Simulation summary

## a free-standing (101) film of 5 cation layers cut from tetragonal (P42/nmc) Hf0.5Zr0.5O2, indexed on a 3.6 × 3.6 × 5.2 Å cell, Hf and Zr in alternate planes, with 1 × (3 O replaced by 2 N) on each face per 45 Å² cell
r2SCAN+rVV10 results
remark: not checked against measurements; the bare film is only metastable; it may have no barrier to the lower form; only metastable
ΔE per 3 O → 2 N substitution (vs. bare film, NH3 in, H2O out, negative if favorable): 5.125 eV
ionisation potential shift relative to the clean slab (measured from the bulk valence band maximum, averaged over the two faces): -0.36 eV

## freestanding ZrO2 membrane with (100) faces and 6 cation layers, derived from the polar oIII polymorph (Pca2_1), polar axis along c, 1 O replaced by NH on each surface per 26 Å² cell
PBEsol on r2SCAN+rVV10 geometries results
remark: not checked against measurements; the bare film is only metastable
reaction energy ΔE per replacement of O with NH on the pristine film, consuming NH3 and releasing H2O (negative if favourable): 1.048 eV

## freestanding HfO2 membrane with (011) faces and 4 cation layers, derived from the polar oIII polymorph (Pca2_1), c-axis polarization, 37 Å² cell, 3 H2O added to each surface, 1 H⁺ relocated from the positively poled to the negatively poled surface
r2SCAN+rVV10 results
remark: not checked against measurements; the bare film is only metastable
energy change per cell on H2O uptake, relative to the bare film (negative if favourable): -10.344 eV